Calculated properties

| Formula | Space group | Theory | Result |
|---|---|---|---|
| TiCuGe | Pnma | DFT (r2SCAN) | bulk modulus 148 GPa |
| Sr2La4Sn3O2 | I4/mmm | DFT (r2SCAN) | plasma frequency 1.31 eV; rms Fermi velocity 3.12 ×10⁵ m/s; resistivity times mean free path 107 ×10⁻¹⁶ Ω m²; lowest plasma frequency 0.75 eV; highest plasma frequency 1.52 eV; resistivity times mean free path along best axis 81.3 ×10⁻¹⁶ Ω m² |
| Ca2Au3Bi | P6/mmm | DFT (r2SCAN) | volume 24.1 Å³/atom |
| Sc6CSb2 | Fm-3m | DFT (r2SCAN) | reflectance (450 nm) 37 %; reflectance (550 nm) 32 %; reflectance (633 nm) 35 %; reflectance (650 nm) 35 % |